GGA-PBEsol run on O3 P1 Sr1 [I4/mmm] finished: 193 nm extinction coefficient = 0.304